* the reaction HCOOH* → CHOH* + O* on Ru(0001) precovered with 1.3 (EtCp) per nm², 1.59 nm² cell: harmonic transition-state theory on r2SCAN+rVV10//rev-vdW-DF2 (remark: the same calculation in rev-vdW-DF2 missed its lab check on clean surfaces' barriers) log10 k_fwd (s⁻¹) at 200 °C 6.3, log10 k_fwd (s⁻¹) at 300 °C 7.3, log10 k_fwd (s⁻¹) at 400 °C 8.0
* SiH4 adsorbate on Si–CH3-functionalized α-cristobalite SiO2(101) (Si–CH3: 4.9 nm⁻²), intact molecule, surface coverage 0.61 nm^-2: RPA@PBEsol//r2SCAN+rVV10 (remark: not checked against measurements) energy of adsorption, negative when adsorption is favorable -0.10 eV
* substrate-free HfO2 film 8 cation layers thick, cut parallel to the (110) plane of the tetragonal P42/nmc crystal, 2 adsorbed H2O per face per 26 Å² surface unit cell, indices based on a 3.6 × 3.6 × 5.2 Å unit cell: r2SCAN+rVV10 (remark: not checked against measurements; it may have no barrier to the lower form; only metastable) relative energy (references: bulk monoclinic P21/c and free H2O, 0 K) 77.3 meV per cation, energy relative to the most stable structure found for this film 40 meV per cation
* loss of Cl⁻ from GeCl2 on gas-phase electron attachment to leave neutral GeCl: r2SCAN-D4//ωB97X-D3(BJ) (remark: not checked against measurements) thermodynamic threshold (T = 0 K) 0.55 eV
* S-for-W substitution at the (112)[1-10] symmetric tilt grain boundary in WSi2 with the C11b structure, A = 0.82 nm² per solute: PBEsol (remark: not checked against measurements; the solute relaxes over 1 Å off that site) minimum segregation energy over all sites, relative to a substitutional site in bulk WSi2 (negative if bound) -1.97 eV
* C6H6 adsorbed on the Ni (111) facet: detailed balance with unit sticking on rev-vdW-DF2 (remark: this method missed its lab check on binding energies) log10 of the rate constant for desorption in s⁻¹ at 200 °C -2.1, log10 of the rate constant for desorption in s⁻¹ at 300 °C 1.2, log10 of the rate constant for desorption in s⁻¹ at 400 °C 3.5
* (010) facet of YF3, reaction Y(NMe2)* + 2 F* → Y vacancy + YF2(NMe2)(g) at a top Y atom (originally bonded to 8 F), surface area of 1.66 nm² per cell: ωB97M-V//r2SCAN+rVV10 (remark: not checked against measurements) energy required for desorption of the etch product 6.64 eV
* Mg and Ti co-doped wurtzite AlN (16.7% and 16.7% of cation sites, respectively), (0001) film, biaxial strain ε = -3%, one quasi-random cation arrangement in an Al32Mg8Ti8N48 cell: r2SCAN+rVV10 volume per cation site 21.22 Å3, ratio of the c to the a lattice parameter 1.661, average internal parameter u 0.3754, in-plane film stress, averaged over the two in-plane directions (tensile > 0) -12.2 GPa
* surface reaction SiF2_ads → SiF_ads + F_ads on single-crystal Mo(321): r2SCAN+rVV10//rev-vdW-DF2 (remark: not checked against measurements) energy of reaction with all species adsorbed separately -0.94 eV
* O solute atom at a CSL interface of Mo(110) and Ti(0001), areal solute density 1/1.05 nm⁻², commensurate 15:14 surface cells, θ = 0.4°, ε(Ti) = 1.4%, -0.6%: RPBE (remark: not checked against measurements; an idealized interface, with no sites tried inside the Ti; the partner has distorted; a lower, rearranged form isn't counted) lowest segregation energy, referenced to an interstitial site in bulk Mo (negative values favour segregation) -4.32 eV
* low-density non-crystalline InGaZnO4 (mass density 5.53 g/cm³), O atom (bonded to 3 In and 1 Ga; 3.66 Å from the defect) at interstitial H (charge +1; as a hydroxyl; nearest metals In at 2.6 Å, In at 2.6 Å, In at 2.7 Å, Ga at 2.8 Å and Ga at 2.8 Å): LAK on r2SCAN geometries (remark: such values missed their lab check; a learned potential made the glass; includes a lasting rearrangement of the glass) C_Q(¹⁷O) -1.61 MHz
* diamond cubic Si (space group Fd-3m), pair made of a substitutional In atom and a substitutional B atom (In_Si–B_Si), spin-polarized, total moment 1 μB at charge state -1 and 0 μB at charge state -2: r2SCAN + one-dimensional multiphonon theory with HSE06 coupling (remark: the pair isn't bound at some charges; other routes probably dominate; such values missed their lab check badly, and real capture can be far faster) direct MPE electron capture cross section at 300 K (initial charge -1) 3.5e-18 cm²